SiO₂ on Si₀.₇₅Ge₀.₂₅(110) with the in-plane lattice parameter of the Si₀.₇₅Ge₀.₂₅ fixed to that of Si, Si dangling bond (backed by three Si, a centre of the Pb family) near the interface, 0.7 Å into the Si0.75Ge0.25 from interface 2, total charge 0, reaction: Si• + H2 → Si-H + H; r2SCAN+rVV10 + transition-state theory with a kT/h prefactor (remark: one path at one site in one model; the released atom ends up bonded, not free; the same calculation in HSE06 missed its lab check); log10 of the zero-point-corrected forward rate per second (at 125 °C) 2.0; log10 of the zero-point-corrected forward rate per second (at 400 °C) 6.7; log10 of the zero-point-corrected reverse rate per second (at 125 °C) 6.9; log10 of the zero-point-corrected reverse rate per second (at 400 °C) 9.6
near-interface trivalent silicon (two Si back bonds, one O back bond), SiO₂ on Si(001), 1.2 Å into the Si from interface 1, total charge 0, reaction: Si• + NH3 → Si-NH2 + H; r2SCAN+rVV10 + transition-state theory with a kT/h prefactor (remark: one path at one site in one model; the released atom ends up bonded, not free; an end point may not be fully relaxed; more than one step, with one saddle converged; not checked against measurements); log10 of the zero-point-corrected forward rate per second (at 125 °C) 8.2; log10 of the zero-point-corrected forward rate per second (at 400 °C) 10.4
an O vacancy near the interface of amorphous SiO2 on amorphous InGaZnO4 (model 2), 3.4 Å into the amorphous InGaZnO4 from interface 2, total charge 0, reaction: the O vacancy + H2 → 2 H on its cations; HSE06 + transition-state theory with a kT/h prefactor (remark: one path at one site in one model; not checked against measurements); log10 of the zero-point-corrected forward rate per second (at 125 °C) 7.2; log10 of the zero-point-corrected forward rate per second (at 400 °C) 9.7; log10 of the zero-point-corrected reverse rate per second (at 125 °C) 3.5; log10 of the zero-point-corrected reverse rate per second (at 400 °C) 7.6
Si dangling bond backed by two C and one N near the nitrided SiO2/4H-SiC(11-20) interface, 0.6 Å into the 4H-SiC from interface 1, total charge 0, reaction: Si-F + H2O → Si-OH + HF; r2SCAN + transition-state theory with a kT/h prefactor (remark: one path at one site in one model; an end point may not be fully relaxed; the reactants have a lower arrangement; not checked against measurements); log10 of the zero-point-corrected forward rate per second (at 125 °C) 0.0; log10 of the zero-point-corrected forward rate per second (at 400 °C) 5.5
Si DB with Si_2O backbonding near the interface of HfO₂/SiO₂/Si(001), 0.5 Å into the Si from interface 4, the lower (001) face of Si against SiO2, total charge 0, reaction: Si• + H2O → Si-OH + H; HISS + transition-state theory with a kT/h prefactor (remark: one path at one site in one model; the molecule starts bonded to another atom; the released atom ends up bonded, not free; not checked against measurements); log10 of the zero-point-corrected forward rate per second (at 125 °C) -4.9; log10 of the zero-point-corrected forward rate per second (at 400 °C) 2.6